Computed values

When Ta$_{8}$In in I4/mmm, No. 139 is calculated with PBEsol, the lowest optical phonon at the zone centre (negative if imaginary) is 68.68 cm⁻¹.

When In$_{5}$AlAs$_{2}$Sb$_{4}$ in P3m1, No. 156 is calculated with PBEsol, the lowest optical phonon at the zone centre (negative if imaginary) is 23.31 cm⁻¹.

When PtPdAgIn in Pmmm, No. 47 is calculated with HSE06, the lowest optical phonon at the zone centre (negative if imaginary) is 94.34 cm⁻¹.

We ran PBEsol on NaLiBe$_{2}$Sb$_{2}$ in P-3m1, No. 164 (under uniaxial strain of +3.6% in the [11-20] direction, other dimensions fixed) and found that its lowest optical phonon at the zone centre (negative if imaginary) is 44.40 cm⁻¹.